Crystal	Space group	Case	Theory	Result
hcp Ru	P63/mmc	-2.4% biaxial strain in the (10-10) plane, other dimensions held	EAM (force field)	strain energy per atom 117.0 meV per atom; mean in-plane stress (negative in compression) -73.39 GPa
TiNiCu2Al8	P422	-2.4% biaxial strain in the (110) plane	EAM (force field)	strain energy per atom 2.696 meV per atom; mean in-plane stress (negative in compression) -1.102 GPa
SbInSe2Te	-	ultrathin sheet, +2% biaxial strain in its plane	PET-OMAD-S (machine-learned potential)	strain energy per atom 5.880 meV per atom; average in-plane stress (tensile positive) 1.568 N/m
TiCl4	P2/c	-1.6% biaxial strain in the (001) plane	rev-vdW-DF2	strain energy per atom 1.142 meV per atom; mean in-plane stress (negative in compression) -0.459 GPa
GaAl2P3	P3m1	-0.8% biaxial strain in the (0001) plane	PET-OMat-S+D3(BJ) (machine-learned potential)	strain energy per atom 1.601 meV per atom; mean in-plane stress (negative in compression) -1.583 GPa
ordered Sc0.5In0.25Al0.25N	R-3m	-1% uniaxial strain along [0001]	PBEsol	strain energy per atom 1.357 meV per atom; longitudinal stress in uniaxial tension (+) or compression (−) -3.824 GPa
SnGe5	Imm2	+2.4% biaxial strain in the (100) plane	GFN1-xTB (tight binding)	strain energy per atom 11.11 meV per atom; mean in-plane stress (negative in compression) 2.814 GPa
zinc-blende Sn0.5Ge0.5	-	+2.25% shear strain between [110] and [001]	MACE-MPA-0 (machine-learned potential)	strain energy per atom 1.105 meV per atom; shear stress 0.549 GPa
BaIn2	P4/nmm	-3% uniaxial strain along [110]	PET-OMAD-S (machine-learned potential)	strain energy per atom 4.181 meV per atom; longitudinal stress in uniaxial tension (+) or compression (−) -1.389 GPa
TiSe2	-	ultrathin sheet, +1% biaxial strain in its plane	PET-OMat-S (machine-learned potential)	strain energy per atom 1.516 meV per atom; average in-plane stress (tensile positive) 0.671 N/m
GeSb2Se2Te2	R3m	-1% uniaxial strain along [11-20]	rev-vdW-DF2	strain energy per atom 0.519 meV per atom; longitudinal stress in uniaxial tension (+) or compression (−) -0.568 GPa
tetragonal HfO2	-	+3% biaxial strain in the (001) plane	optB88-vdW	strain energy per atom 34.63 meV per atom; mean in-plane stress (negative in compression) 15.76 GPa
WSe2	-	ultrathin sheet, -1.2% biaxial strain in its plane	GFN1-xTB (tight binding)	strain energy per atom 4.123 meV per atom; average in-plane stress (tensile positive) -1.744 N/m
BaCaAu2Si2	Pmm2	-4.5% uniaxial strain along [001]	PET-OMAD-S (machine-learned potential)	strain energy per atom 13.98 meV per atom; longitudinal stress in uniaxial tension (+) or compression (−) -4.226 GPa
wurtzite HgS	P63mc	-3.6% uniaxial strain along [11-20], other dimensions held	BLYP	strain energy per atom 7.877 meV per atom; longitudinal stress in uniaxial tension (+) or compression (−) -2.460 GPa
InGaAl2O6	Cm	+1% uniaxial strain along [100]	PBE	strain energy per atom 0.325 meV per atom; longitudinal stress in uniaxial tension (+) or compression (−) 1.072 GPa